Simulation summary

We ran PET-OMAD-S (machine-learned potential) on CaMg2Sb2 (space group P-3m1) and found that its formation energy is -0.73 eV/atom. When ScIn2SbTe6 (space group Pm) is calculated with rVV10, the formation energy is -0.45 eV/atom.